Simulation summary

formula	space group	method	result
orthorhombic Ta₁₈N₂₉	Amm2	r²SCAN	incompressibility 244 GPa
orthorhombic RhPt₂As₄P₂	Pbca	r²SCAN	mean atomic volume 17.1 A^3/atom